amorphous Ga-Zn oxide (Ga:Zn = 1:1), O atom (bonded to 1 Ga and 2 Zn at 1.81 to 1.92 Å), defect-free, quenched sample 2 / HSE06 on r2SCAN geometries (remark: such values missed their lab check; a learned potential made the glass; the sign means little, as η is near 1) / quadrupole coupling C_Q of ¹⁷O 4.60 MHz
clean Si-Co-Si trilayer-terminated CoSi₂(111), surface Co atom (bonded to 7 Si, and to Si of the adsorbate; 0.4 Å below the adsorbate-free surface's top heavy atom) beside intact adsorbed SiH2(NMe2)2, 0.91 nm⁻² coverage / r2SCAN ΔSCF on r2SCAN+rVV10 geometries (remark: its lab check passed, but had no case like this; partly dissociated, with a bond stretched by over 18%) / core-level Co 2p3/2 binding-energy shift (relative to the substrate's own line) 0.11 eV / initial-state part of the Co 2p3/2 shift (relative to the substrate's own line) 0.15 eV / final-state (screening) part of the Co 2p3/2 shift (relative to the substrate's own line) -0.04 eV
single Co adatom on TiN(111) with 1 ML of O occupying the sites of the next N layer / transition-state theory on rev-vdW-DF2 with r2SCAN+rVV10's prefactor (remark: the same calculation in r2SCAN+rVV10 missed its lab check on barriers; an idealized termination) / rate per path of hopping in the easiest direction (25 °C) 130000 s⁻¹ / rate per path of hopping in the easiest direction (100 °C) 4e+06 s⁻¹ / rate per path of hopping in the easiest direction (250 °C) 2e+08 s⁻¹ / rate per path of hopping in the easiest direction (400 °C) 1.8e+09 s⁻¹
first intermediate in the aqueous cleavage of the Hf-O bond of Hf(OH)3-OHf(OH)3 (a cluster model of HfO2) by H2O2 (keeping its O-O bond), 3 further explicit waters, etchant at 1 mol/L, a path on which the metal first binds the new group; at this point: with the bond whole and a new group other than water on the metal / ωB97M-V/SMD//B3LYP-D4 / Hf-O Wiberg bond order (bond to the leaving group) 0.50 / intrinsic atomic orbital charge on the central Hf 1.73 e / intrinsic atomic orbital charge on the leaving O -0.82 e
Si (Fd-3m), in tension along [221], other stresses relaxed / HSE06 on r2SCAN geometries (remark: on a coarse k-mesh that may miss the band edges) / band gap (at r2SCAN's highest stress) 0.00 eV
tetragonal Mo₅Si₃ (I4/mcm) / HSE06 hybrid DFT (remark: not checked against measurements) / product ρλ of resistivity and mean free path (constant mean free path, along a) 16.3 ×10⁻¹⁶ Ω m² / product ρλ of resistivity and mean free path (constant mean free path, along c) 19.6 ×10⁻¹⁶ Ω m² / product ρλ of resistivity and mean free path (constant mean free path, averaged over directions) 17.2 ×10⁻¹⁶ Ω m²
In-doped 3C-SiC (F-43m) with 6.25% of the C sites substituted (3.0×10²¹ cm⁻³), periodic charge-neutral doping, pristine r2SCAN lattice constants / r2SCAN meta-GGA (remark: not checked against measurements) / mean linear lattice strain if the cell were freed 2.255 % / linear lattice strain per dopant density 7.46 Å³ / computed change in the band gap from the dopants' lattice strain alone 0.044 eV
amorphous Al₂O₃ with 7.2 OH/nm², reaction Mo(CO)6 → Mo(CO)5* + CO at a full inhibitor layer of aniline (bound by aniline + OH* → C6H6N* + H2O; 4.5 per nm²), slab cell with a surface area of 1.11 nm² / optB88-vdW//r2SCAN+rVV10 (remark: not checked against measurements; from a constrained structure, not a true saddle; one patch of a glass that a learned potential made; the slab has a lower form) / transition-state energy (relative to the separated reactants) 7.26 eV / activation barrier (from the adsorbed state) 7.73 eV
*MoONCl + *H → *MoON + *HCl over Mo/N-terminated β-phase Mo₂N(001) / optB88-vdW//rev-vdW-DF2 (remark: the same calculation in rev-vdW-DF2 missed its lab check; only an estimate, as no saddle converged) / activation barrier from the separately adsorbed reactants 2.54 eV
Si₂N₂O glass, one Ar atom, single-cell bottleneck in a ring containing 6 silicon, 5 nitrogen and 1 oxygen atoms, center-to-nearest-atom distance 1.56 Å in the pristine glass, closest approach 2.23 Å between Ar and O / PBE0-D3(BJ) on r2SCAN+rVV10 geometries (remark: not checked against measurements; a learned potential made the glass; counted from a lower form of the glass) / barrier to diffusion (highest point of the easiest path through the glass, relative to the lowest site) 5.73 eV
BF₂(ads) → BF(ads) + F(ads) on the Ru(0001) surface / harmonic transition-state theory on RPBE//rev-vdW-DF2 / log10 of the forward rate constant in s⁻¹ (200 °C) 4.9 / log10 of the forward rate constant in s⁻¹ (300 °C) 6.3 / log10 of the forward rate constant in s⁻¹ (400 °C) 7.3 / log10 of the backward rate constant in s⁻¹ (300 °C, per site at unit coverages) 8.3
amorphous oxide of In and Ga in the atomic ratio 1:5, In atom (neighbours O at 2.06, 2.09, 2.16, 2.17, 2.27 and 2.29 Å; nearest metal Ga at 2.92 Å; 6.08 Å from the defect) at an O vacancy holding one H (charge 0; as H on metal; the missing O was bonded to 3 Ga; nearest metals Ga at 1.8 Å, Ga at 2.1 Å, Ga at 2.3 Å, Ga at 3.2 Å and Ga at 3.3 Å) / HSE06 on r2SCAN geometries (remark: a learned potential made the glass; it may ionize in a larger cell; this form is never the stable one in HSE06) / net s spin on the atom (in its PAW sphere) 0.002 electrons / net p spin on the atom (in its PAW sphere) 0.000 electrons / net d spin on the atom (in its PAW sphere) 0.000 electrons
surface reaction CH₃CH₂CH₃(ads) → CH₃CH₂CH₂(ads) + H(ads) on C49-TiSi₂(021) with Si termination (lattice parameters a < c < b) / harmonic transition-state theory on RPBE//rev-vdW-DF2 / log10 of the backward rate constant in s⁻¹ (300 °C, per site at unit coverages) -2.7 / log10 of the reaction probability per collision from the gas (300 °C) -18.7
β-SiC, substitutional ruthenium impurity at the silicon site (RuSi) / HSE06 hybrid DFT / lowest stable charge 0.00 e
amorphous oxide of In and Zn in the atomic ratio 1:3, Zn atom (bonded to 5 O; 3.85 Å from the defect) at interstitial H (charge -1; as a hydroxyl; nearest metals Zn at 2.2 Å, Zn at 2.4 Å, Zn at 2.4 Å, In at 2.6 Å and Zn at 2.7 Å) / r2SCAN meta-GGA (remark: not checked against measurements; a learned potential made the glass; it may ionize in a larger cell; metals trap two of the electrons, and in HSE06 such forms are almost never as stable as charge +1; includes a lasting rearrangement of the glass; without the cell's charged background, about 0.2 eV higher per unit of positive charge; with the core hole its sign may differ) / initial-state Zn 1s binding-energy shift (relative to its element's mean in the defect-free film) -0.17 eV / initial-state Zn 1s binding-energy shift (relative to the same atom without the defect) 0.24 eV
reactant complex of the gas-phase reaction HfCpCl3 + HOSiH2OSiH2OH → Hf(OSiH2OSiH2OH)CpCl2 + HCl, singlet; path: proton relay through the neighboring OH; second reactant: a molecular model of a pair of neighbouring silanols; surface modeled: silica / PBE0-D3(BJ)//ωB97X-D3(BJ) (remark: not checked against measurements) / enthalpy at 298 K relative to the separated reactants -82.3 kJ/mol